{"compound": "gas-phase reaction [GaMe2(OH)]2 → 2 GaMe2(OH)", "method": "r2SCAN-D4//PBE0-D3(BJ)", "remark": "not checked against measurements", "enthalpy of dissociation at 298 K [kJ/mol]": 178.7}